First-principles data

Q: What does DD-PBE0 on HSE06 geometries give for a pair made of Al incorporated on the In sublattice and Al incorporated on the In sublattice in bixbyite In₂O₃ (charge +1, spin 1/2, on the In site with 6 O at a mean 2.18 Å and the In site with 6 O at a mean 2.19 Å, about C1 symmetry, nucleus: Al with 6 O at 1.88 to 2.13 Å, part of the defect, 1.88 Å from the atom with the most spin) (remark: the isotropic part lacks core polarization)?
A: The isotropic ²⁷Al hyperfine coupling a is -26.6 MHz and the axial ²⁷Al hyperfine coupling b (A∥ = a + 2b) is 1.02 MHz.

Task: estimate the rev-vdW-DF2 on r2SCAN+rVV10 geometries result for the reaction Si-N + HCl → Si-Cl + H-N of one molecule with one Si-N bond in non-crystalline Si₄O₅N₂ (at one 1.73 Å bond picked as typical, with the attacked Si bonded to 2 O and 2 N, and the leaving N to 3 Si at angles of 123° and 125° to the bond) (remark: not checked against measurements; a learned potential made the glass).
Answer: energy of the molecule beside the bond before it reacts (relative to the free gas and the empty glass) 0.49 eV

Q: What does r2SCAN ΔSCF on r2SCAN+rVV10 geometries give for a Si atom (bonded to 2 H and 2 I, and to O of the surface) of intact adsorbed SiH2I2 on clean (100)-oriented MgO surface (coverage 0.71 per nm²) (remark: not checked against measurements)?
A: The core-level Si 2p3/2 binding-energy shift (relative to Si bonded to 2 H and 2 I in gaseous SiH2I2) is -1.97 eV, the initial-state part of the Si 2p3/2 shift (relative to Si bonded to 2 H and 2 I in gaseous SiH2I2) is -0.99 eV and the final-state (screening) part of the Si 2p3/2 shift (relative to Si bonded to 2 H and 2 I in gaseous SiH2I2) is -0.98 eV.

Task: estimate the transition-state theory on RPBE with PBEsol's prefactor result for an isolated Ir adatom at an Co-alloyed B-type step edge on Ir(111) (Co in alternate edge sites) (remark: the same calculation in r2SCAN+rVV10 missed its lab check on barriers; the adatom is metastable, as it's lower once it enters or rearranges the surface; the added element's arrangement is assumed; the prefactor is assumed, and may be tenfold off).
Answer: rate per path of descending the step by exchange (25 °C) 1.4e+08 s⁻¹, rate per path of descending the step by exchange (100 °C) 1e+09 s⁻¹, rate per path of descending the step by exchange (250 °C) 9.6e+09 s⁻¹ and rate per path of descending the step by exchange (400 °C) 3.4e+10 s⁻¹

Task: estimate the r2SCAN meta-GGA result for ZrO₂ (polar orthorhombic, No. 29) doped with La and V on 9.38% and 9.38% of the cation sites respectively (stress-free, one quasi-random Zr26La3V3O64 cell, single domain, axis 1 the long one and 3 along the polarization as counted from fluorite) (remark: not checked against measurements; the polar phase is strongly distorted; uncertain, as one strain is very soft).
Answer: piezoelectric constant d33 -6.7 pm/V, piezoelectric constant d31 -29.1 pm/V, piezoelectric constant d32 -3.8 pm/V, piezoelectric constant d15 -28.4 pm/V and piezoelectric constant d24 21.2 pm/V

Task: estimate the r2SCAN on HSE06 geometries result for a pair made of a missing N atom and Si incorporated on the B sublattice in c-BN (charge -1, spin 1/2, about C1 symmetry, nucleus: B with 3 N at 1.54 to 1.62 Å and 1 Si at 2.00 Å, 2.72 Å from the atom with the most spin) (remark: in a test radical the isotropic part was over 25% off the all-electron value).
Answer: isotropic ¹¹B hyperfine coupling a 32.7 MHz and axial ¹¹B hyperfine coupling b (A∥ = a + 2b) 5.14 MHz

Task: estimate the r2SCAN meta-GGA result for a regular Si-Si bond with added Cl near the interface of Si4O5N2 on Si(001) (1.0 Å into the Si from interface 1) (remark: one site in one model; the passivant doesn't stay bonded at the defect; not checked against measurements).
Answer: binding energy (positive if bound) relative to a free Cl atom (Fermi level at mid-gap of Si) 2.11 eV and binding energy (positive if bound) relative to a free Cl atom (Fermi level at the CBM of Si) 2.49 eV

Q: What does r2SCAN+rVV10//rev-vdW-DF2 give for the surface reaction Ni(cyclo[CCHCHCHCH])(NO)(ads) → Ni(NO)(ads) + cyclo[CCHCHCHCH](ads) on Ni₂Al₃(101̄1) (Al termination) (remark: this method puts whole depositions too far uphill; a ligand is bound by another atom than usual)?
A: The reaction energy (each species adsorbed separately) is -0.36 eV.